Computed values

melilite-type Pb2ZnSi2O7 by r2SCAN + SOC → valence-band spin-splitting energy 0.00 meV, spin splitting of the conduction band 0.00 meV
Rb2SrI2Cl2 (space group I4/mmm) by r2SCAN + SOC → valence-band spin-splitting energy 0.00 meV, spin-splitting parameter α of the valence band 0.00 eV Å, spin splitting of the conduction band 0.00 meV, SOC-induced spin-splitting parameter α (conduction band) 0.00 eV Å
Na8As2Po (space group Immm) by r2SCAN + SOC → valence-band spin-splitting energy 0.00 meV, spin-splitting parameter α of the valence band 0.00 eV Å, spin splitting of the conduction band 0.00 meV, SOC-induced spin-splitting parameter α (conduction band) 0.00 eV Å
RbLuTe2 (space group P63/mmc) by r2SCAN + SOC → valence-band spin-splitting energy 0.00 meV, spin-splitting parameter α of the valence band 0.00 eV Å, spin splitting of the conduction band 0.00 meV, SOC-induced spin-splitting parameter α (conduction band) 0.00 eV Å
Li2RuCdH6 (space group Cm) by r2SCAN + SOC → valence-band spin-splitting energy 0.00 meV, spin splitting of the conduction band 2 meV, SOC-induced spin-splitting parameter α (conduction band) 0.07 eV Å
Na2AuAs (space group Cmcm) by r2SCAN + SOC → valence-band spin-splitting energy 0.00 meV, spin-splitting parameter α of the valence band 0.00 eV Å, spin splitting of the conduction band 0.00 meV, SOC-induced spin-splitting parameter α (conduction band) 0.00 eV Å
BiInSe3 (space group Pnma) by r2SCAN + SOC → valence-band spin-splitting energy 0.00 meV, spin-splitting parameter α of the valence band 0.00 eV Å, spin splitting of the conduction band 0.00 meV, SOC-induced spin-splitting parameter α (conduction band) 0.00 eV Å
MgIn2O4 (space group Imma) by r2SCAN + SOC → valence-band spin-splitting energy 0.00 meV, spin-splitting parameter α of the valence band 0.00 eV Å, spin splitting of the conduction band 0.00 meV, SOC-induced spin-splitting parameter α (conduction band) 0.00 eV Å
kalicinite (KHCO3) by r2SCAN + SOC → valence-band spin-splitting energy 0.00 meV, spin-splitting parameter α of the valence band 0.00 eV Å, spin splitting of the conduction band 0.00 meV, SOC-induced spin-splitting parameter α (conduction band) 0.00 eV Å
tetragonal ZrF4 by r2SCAN + SOC → valence-band spin-splitting energy 0.00 meV, spin-splitting parameter α of the valence band 0.00 eV Å, spin splitting of the conduction band 0.00 meV, SOC-induced spin-splitting parameter α (conduction band) 0.00 eV Å
Na2SnH2F8 (space group C2/m) by r2SCAN + SOC → valence-band spin-splitting energy 0.00 meV, spin-splitting parameter α of the valence band 0.00 eV Å, spin splitting of the conduction band 0.00 meV, SOC-induced spin-splitting parameter α (conduction band) 0.00 eV Å
KYCdCl6 (space group P-31c) by r2SCAN + SOC → valence-band spin-splitting energy 0.00 meV, spin-splitting parameter α of the valence band 0.00 eV Å, spin splitting of the conduction band 0.00 meV, SOC-induced spin-splitting parameter α (conduction band) 0.00 eV Å
BaMgSe2 (space group Pnma) by r2SCAN + SOC → valence-band spin-splitting energy 0.00 meV, spin-splitting parameter α of the valence band 0.00 eV Å, spin splitting of the conduction band 0.00 meV, SOC-induced spin-splitting parameter α (conduction band) 0.00 eV Å
BaSrSi (space group P4/nmm) by r2SCAN + SOC → valence-band spin-splitting energy 0.00 meV, spin-splitting parameter α of the valence band 0.00 eV Å, spin splitting of the conduction band 0.00 meV, SOC-induced spin-splitting parameter α (conduction band) 0.00 eV Å
Ba3BPS7 (space group Pnma) by r2SCAN + SOC → valence-band spin-splitting energy 0.00 meV, spin-splitting parameter α of the valence band 0.00 eV Å, spin splitting of the conduction band 0.00 meV, SOC-induced spin-splitting parameter α (conduction band) 0.00 eV Å
PbH3SBr3 (space group Cm) by r2SCAN + SOC → valence-band spin-splitting energy 45 meV, spin splitting of the conduction band 42 meV, SOC-induced spin-splitting parameter α (conduction band) 0.36 eV Å
Li3Pb2PaS6 (space group C2/m) by r2SCAN + SOC → valence-band spin-splitting energy 0.00 meV, spin-splitting parameter α of the valence band 0.00 eV Å, spin splitting of the conduction band 0.00 meV, SOC-induced spin-splitting parameter α (conduction band) 0.00 eV Å
RbTlBe2F6 (space group Imma) by r2SCAN + SOC → valence-band spin-splitting energy 0.00 meV, spin-splitting parameter α of the valence band 0.00 eV Å, spin splitting of the conduction band 0.00 meV, SOC-induced spin-splitting parameter α (conduction band) 0.00 eV Å
TaO2 (space group I41/a) by r2SCAN + SOC → valence-band spin-splitting energy 0.00 meV, spin-splitting parameter α of the valence band 0.00 eV Å, spin splitting of the conduction band 0.00 meV, SOC-induced spin-splitting parameter α (conduction band) 0.00 eV Å
Na2HgIn2Br6 (space group C2/m) by r2SCAN + SOC → valence-band spin-splitting energy 0.00 meV, spin-splitting parameter α of the valence band 0.00 eV Å, spin splitting of the conduction band 0.00 meV, SOC-induced spin-splitting parameter α (conduction band) 0.00 eV Å
LiNbFeGe (space group F-43m) by r2SCAN + SOC → valence-band spin-splitting energy 0.00 meV, spin-splitting parameter α of the valence band 0.06 eV Å, spin splitting of the conduction band 0.00 meV
BaLaON (space group R3m) by r2SCAN + SOC → valence-band spin-splitting energy 6 meV, spin-splitting parameter α of the valence band 0.10 eV Å, spin splitting of the conduction band 0.00 meV
C17H13NO5 (space group P-1) by r2SCAN + SOC → valence-band spin-splitting energy 0.00 meV, spin-splitting parameter α of the valence band 0.00 eV Å, spin splitting of the conduction band 0.00 meV, SOC-induced spin-splitting parameter α (conduction band) 0.00 eV Å
C5H9N9O2S (space group P-1) by r2SCAN + SOC → valence-band spin-splitting energy 0.00 meV, spin-splitting parameter α of the valence band 0.00 eV Å, spin splitting of the conduction band 0.00 meV, SOC-induced spin-splitting parameter α (conduction band) 0.00 eV Å